- fluorite calcium fluoride, F-site S (S_F): r2SCAN distance from the S atom to its nearest neighbour, F (charge +5) 1.65 Å, displacement of the S atom from the lattice site (charge +5) 1.94 Å, distance from the S atom to its nearest neighbour, F (charge +3) 1.86 Å, displacement of the S atom from the lattice site (charge +3) 1.79 Å, distance from the S atom to its nearest neighbour, F (charge +2) 1.88 Å, displacement of the S atom from the lattice site (charge +2) 0.04 Å